Calculated properties

Crystal	Symmetry	Theory	Formation energy per atom [eV/atom]
Sr2In2Bi2Sb	C2/m	r²SCAN+rVV10	-0.58